{"formula": "orthorhombic Sr₃Ni₆As₂P₄", "sg": "Immm", "xc": "r2SCAN", "400–700 nm absorption cross section per volume of a sphere in water in the small-particle limit [μm²/μm³]": 30, "700–1350 nm absorption cross section per volume of a sphere in water in the small-particle limit [μm²/μm³]": 8.9}
{"formula": "La3Pd2Au", "sg": "R-3c", "xc": "r2SCAN", "400–700 nm absorption cross section per volume of a sphere in water in the small-particle limit [μm²/μm³]": 25, "700–1350 nm absorption cross section per volume of a sphere in water in the small-particle limit [μm²/μm³]": 5.3}
{"formula": "Ca3Rh4Ge4", "sg": "I-43m", "xc": "r2SCAN", "400–700 nm absorption cross section per volume of a sphere in water in the small-particle limit [μm²/μm³]": 20, "700–1350 nm absorption cross section per volume of a sphere in water in the small-particle limit [μm²/μm³]": 8.2}
{"formula": "cubic LiMgPtSb", "sg": "F-43m", "xc": "r2SCAN", "400–700 nm absorption cross section per volume of a sphere in water in the small-particle limit [μm²/μm³]": 10, "700–1350 nm absorption cross section per volume of a sphere in water in the small-particle limit [μm²/μm³]": 4.7}
{"formula": "orthorhombic Pd₃GaSn₂", "sg": "Cmcm", "xc": "r2SCAN", "400–700 nm absorption cross section per volume of a sphere in water in the small-particle limit [μm²/μm³]": 18, "700–1350 nm absorption cross section per volume of a sphere in water in the small-particle limit [μm²/μm³]": 5.8}
{"formula": "orthorhombic Ba₂Sn₃", "sg": "Cmce", "xc": "r2SCAN", "400–700 nm absorption cross section per volume of a sphere in water in the small-particle limit [μm²/μm³]": 15, "700–1350 nm absorption cross section per volume of a sphere in water in the small-particle limit [μm²/μm³]": 4.1}
{"formula": "Ti2Mn2RuIrSi2", "sg": "P-4m2", "xc": "r2SCAN", "400–700 nm absorption cross section per volume of a sphere in water in the small-particle limit [μm²/μm³]": 5.6, "700–1350 nm absorption cross section per volume of a sphere in water in the small-particle limit [μm²/μm³]": 0.88}
{"formula": "tetragonal Rh₄Pt₄In", "sg": "I4/mmm", "xc": "r2SCAN", "400–700 nm absorption cross section per volume of a sphere in water in the small-particle limit [μm²/μm³]": 12, "700–1350 nm absorption cross section per volume of a sphere in water in the small-particle limit [μm²/μm³]": 2.6}
{"formula": "monoclinic Y₄AuSe₂S", "sg": "P2/m", "xc": "r2SCAN", "400–700 nm absorption cross section per volume of a sphere in water in the small-particle limit [μm²/μm³]": 27, "700–1350 nm absorption cross section per volume of a sphere in water in the small-particle limit [μm²/μm³]": 11}
{"formula": "CrFe5", "sg": "Cmmm", "xc": "r2SCAN", "400–700 nm absorption cross section per volume of a sphere in water in the small-particle limit [μm²/μm³]": 11, "700–1350 nm absorption cross section per volume of a sphere in water in the small-particle limit [μm²/μm³]": 3.9}
{"formula": "hexagonal CaAg₃Al₂", "sg": "P6/mmm", "xc": "r2SCAN", "400–700 nm absorption cross section per volume of a sphere in water in the small-particle limit [μm²/μm³]": 26, "700–1350 nm absorption cross section per volume of a sphere in water in the small-particle limit [μm²/μm³]": 5.0}
{"formula": "tetragonal RhGe₂", "sg": "I4/mcm", "xc": "r2SCAN", "400–700 nm absorption cross section per volume of a sphere in water in the small-particle limit [μm²/μm³]": 13, "700–1350 nm absorption cross section per volume of a sphere in water in the small-particle limit [μm²/μm³]": 5.4}